| compound | symmetry | functional | mass density [g/cm^3] |
|---|---|---|---|
| orthorhombic CaNiPtO4 | Imma, no. 74 | r²SCAN+U | 6.82 |
| orthorhombic WCr3B2 | Fmm2, no. 42 | r²SCAN | 9.81 |
| CaBi4S7 | Cm | r²SCAN+rVV10 | 5.94 |
| monoclinic Tl2ZrW3O12 | C2, no. 5 | r²SCAN | 7.15 |
| monoclinic Tl3Pb2UTe6 | C2/m, no. 12 | r²SCAN+rVV10 | 7.98 |
| orthorhombic CsPbPS4 | Pnma, no. 62 | r²SCAN+rVV10 | 4.30 |
| tetragonal Sr2Pd4SnSb3 | P-4m2, no. 115 | r²SCAN | 7.73 |
| orthorhombic Mg2Zr4Ti | Cmmm, no. 65 | r²SCAN | 4.78 |
| tetragonal ordered BaPd2In1.5Ga0.5 | P-4m2, no. 115 | r²SCAN | 7.71 |
| trigonal HfMo2O8 | P-3m1, no. 164 | r²SCAN+rVV10 | 4.91 |
| monoclinic AuZn13 | C2/m, no. 12 | r²SCAN | 8.42 |
| Y5Ir4Si10 | P4/mbm | r²SCAN | 7.32 |